Calculated properties

compound & space group & system & method & remark & result \\
\hline
alpha-quartz silicon(IV) oxide & - & O-site Te, net spin 1 μB at charge +3 and 2 μB at charge +2 & DD-r2SCAN & it has rearranged away from the named sites; an unsure charge correction; such values missed their lab check & relaxation energy (charge +3, from the geometry of charge +2) 2.11 eV; relaxation energy (charge +2, from the geometry of charge +3) 2.62 eV \\
monoclinic hafnium dioxide & P2$_1$/c, no. 14 & Co interstitial defect, net spin 1 μB at charge +2 and 2 μB at charge +1 & HISS & a lower electronic state was found; such values missed their lab check & relaxation energy (charge +2, from the geometry of charge +1) 1.43 eV; Huang Rhys factor (charge +2, from the geometry of charge +1) 27; effective phonon energy (charge +2, along the +2/+1 configuration coordinate) 48 meV; relaxation energy (charge +1, from the geometry of charge +2) 1.44 eV; Huang Rhys factor (charge +1, from the geometry of charge +2) 30; effective phonon energy (charge +1, along the +2/+1 configuration coordinate) 44 meV \\
wurtzite GaN & P63mc & As on N's site next to a vacancy of Ga, net spin 1 μB at charge 0 and 0 μB at charge -1 & DD-r2SCAN & the same atoms are lower as another defect; it has rearranged away from the named sites; one charge is never the lowest (negative U); such values missed their lab check & relaxation energy (charge 0, from the geometry of charge -1) 1.49 eV; relaxation energy (charge -1, from the geometry of charge 0) 1.15 eV \\
beta-trisilicon tetranitride & - & vacancy–Ge defect pair (V$_{\mathrm{N}}$–Ge$_{\mathrm{Si}}$), on the N site with 3 Si neighbours at a mean 1.74 Å, net spin 1 μB at charge -2 and 0 μB at charge -3, in a metastable form at charge -2 & HISS & it has rearranged away from the named sites; such values missed their lab check & relaxation energy (charge -2, from the geometry of charge -3) 1.08 eV; Huang Rhys factor (charge -2, from the geometry of charge -3) 28; effective phonon energy (charge -2, along the -2/-3 configuration coordinate) 33 meV; relaxation energy (charge -3, from the geometry of charge -2) 1.18 eV; Huang Rhys factor (charge -3, from the geometry of charge -2) 31; effective phonon energy (charge -3, along the -2/-3 configuration coordinate) 34 meV \\